DFT results

Ba2AgAuO4 (C2/m)
functional: r²SCAN+D4
remark: doubtful
hole mass (harmonic mean over directions): 1.404 m_e

Nb3CrC4 (Pm-3m), -2% biaxial strain in the (001) plane
functional: DFT-PBEsol
remark: without LO-TO splitting
top optical phonon: 686 cm-1

Rb2MnSnS4 (I-42m)
functional: MACE-MPA-0 (machine-learned potential)
shear modulus (Hill average): 12.74 GPa
Young's modulus (Hill average): 32.34 GPa
highest zone-centre vibration of the computed cell: 336.2 cm⁻¹
Poisson's ratio (Hill average): 0.270
longitudinal speed of sound in a polycrystal: 3.395 km/s
transverse speed of sound in a polycrystal: 1.907 km/s

Zn2GeSiN4 (Pm), on the lattice of Zn2SnSiN4
functional: hybrid DFT (HSE06)
computed smallest direct gap: 1.649 eV

NbW2Ir3 (P4/mmm)
functional: PET-OMat-S (machine-learned potential)
energy of formation: -0.4 eV/atom

AgLiCu2Br4 (I222), on the lattice of KLiCu2Br4
functional: DFT (r2SCAN)
computed band gap: 1.1 eV

Al7P4As3 (R3m)
functional: DFT-PBEsol
static permittivity: 11

CuNi5B6 (Cm)
functional: DFT-PBEsol
density of states within about 0.4 eV of the Fermi level: 0.268 states/eV per atom
shear modulus (Hill average): 80.14 GPa
Young's modulus (Hill average): 212.3 GPa
Poisson's ratio (Hill average): 0.325
longitudinal speed of sound in a polycrystal: 6.785 km/s
transverse speed of sound in a polycrystal: 3.456 km/s